| Crystal | Symmetry | Case | Theory | Remark | Result |
|---|---|---|---|---|---|
| Pt4ZrHf2Sb4 | I-42m, no. 121 | hafnium vacancy | r²SCAN with HSE06 band edges | - | acceptor level (−/0) above Ev 0.19 eV; acceptor level (−/0) below Ec 1.27 eV; double acceptor level (2−/−) above Ev 0.35 eV; double acceptor level (2−/−) below Ec 1.11 eV; triple acceptor level (3−/2−) above Ev 0.53 eV; triple acceptor level (3−/2−) below Ec 0.93 eV |
| Lu2Te5O13 | P-1, no. 2 | - | DFT-HSE06 | - | calculated Eg (monolayer) 4.41 eV |
| Hf0.9Zr0.1S3 | P21/m | random alloy | r²SCAN+rVV10 | - | enthalpy of formation -1.4 eV atom⁻¹ |
| bixbyite In2O3 | - | oxygen vacancy | DD-RSH-CAM | further charges may be stable | double donor level (+/2+) above Ev 3.25 eV; double donor level (+/2+) below Ec 0.45 eV; donor level (0/+) above Ev 3.48 eV; donor level (0/+) below Ec 0.22 eV |
| Ga3BN4 | Cm, no. 8 | - | DFT-r2SCAN | - | volume 10 Å3/atom |
| AlGaSb2 | R3m, no. 160 | antisite gallium on the aluminum sublattice, optimal growth conditions for forming the defect | r²SCAN+rVV10 with HSE06 band edges | - | formation energy in the 0 charge state with the Fermi level at the valence band maximum -0.03 eV |
| BaTe | P6_3/mmc, no. 194 | barium vacancy | r²SCAN+rVV10 with HSE06 band edges | - | zero-phonon line (ZPL) for electron capture at q = -1 1.43 eV; reorganization energy for electron capture by the q = -1 defect 0.26 eV; ⟨ħω⟩ (e⁻ capture, initial q = -1) 14 meV; Huang–Rhys factor S (lower bound, electron capture, q = -1) 19.4; classical electron capture barrier for charge state -1 1.29 eV; free-to-bound emission peak (radiative electron capture, initial q = -1) 1.17 eV |
| polar orthorhombic HfO2 | Pca2_1, no. 29 | interstitial magnesium atom | r²SCAN with HSE06 band edges | further charges may be stable | FWHM at 300 K of the luminescence from hole capture by a centre of charge +1 0.71 eV |
| ZrLuSb | I4/mmm, no. 139 | (110) slab, a half layer of Zr termination above LuSb | DFT-r2SCAN | - | displacement of surface zirconium atoms away from the middle of the slab -0.21 angstrom |
| Nb3TeI7 | P3m1 | Te vacancy | DFT-HSE06 | - | donor level (0/+) above Ev 0.31 eV; donor level (0/+) below Ec 0.86 eV |
| chalcopyrite-ordered GaInAs2 | - | - | r²SCAN+rVV10 | - | convex hull distance ΔE_hull 8 meV/atom; cohesive energy 3.34 eV atom⁻¹; crystal density 5.52 g/cc |
| ZnRh | Pm-3m, no. 221 | (Rh_Zn + Zn_Rh) defect complex, charge: 0 | DFT-r2SCAN | - | antisite pair formation energy (nearby sites) 1.32 eV |
| NiMgO2 | I4_1/amd, no. 141 | (001) slab, NiMgO2 termination above NiMgO2 | r²SCAN+U | - | calculated band gap at the surface 3.29 eV |
| HgCdTe2 | P3m1 | Li on Hg's site | DD-RSH-CAM | - | acceptor level (−/0) above Ev 0.04 eV; acceptor level (−/0) below Ec 0.82 eV |
| W3.75V1.25Si3 | I4/mcm, no. 140 | random mixed crystal | DFT-r2SCAN | - | volume 14 Å3/atom |
| magnesite (MgCO3) | R-3c | Tm on Mg's site | r²SCAN with HSE06 band edges | 4f levels left out | donor level (0/+) above Ev 5.71 eV; donor level (0/+) below Ec 1.45 eV; acceptor level (−/0) above Ev 5.97 eV; acceptor level (−/0) below Ec 1.19 eV |